Computed values

Q: What does HSE06 hybrid DFT give for a Zr atom (bonded to 7 O at 2.06 to 2.28 Å; 3.3 Å from the defect's centre; 4.9 Å into the amorphous ZrO2 from the other interface) at interstitial H (charge +1; 5.1 Å into the amorphous ZrO2 from the interface) in a stack of amorphous ZrO2 on an amorphous Al2O3 substrate (remark: one small model of the interface; includes a wider rearrangement of the stack)?
A: The ground-state Zr partial charge from intrinsic atomic orbitals is 1.56 e.

Task: estimate the HSE06 hybrid DFT result for a Zr atom (bonded to 5 O at 1.88 to 2.31 Å; 4.2 Å from the defect's centre; 2.0 Å into the amorphous Hf0.5Zr0.5O2 from the interface) at an O vacancy (charge +2; 5.6 Å into the amorphous Hf0.5Zr0.5O2 from the interface) in a stack of amorphous Hf0.5Zr0.5O2 on amorphous SiO2 (remark: one small model of the interface; includes a wider rearrangement of the stack).
Answer: ground-state Zr partial charge from intrinsic atomic orbitals 1.60 e